Task: estimate the r2SCAN+rVV10 result for C12H12N4O2S [P-1].
Answer: hole mass (at 14° from a) 3.4 m_e and hole mass (at 4° from [101]) 7.3 m_e

Q: What does r2SCAN give for ordered LaOI$_{0.5}$Cl$_{0.5}$ [P4mm]?
A: The hole mass (in the ab plane) is 0.85 m_e and the hole mass (along c) is 3.8 m_e.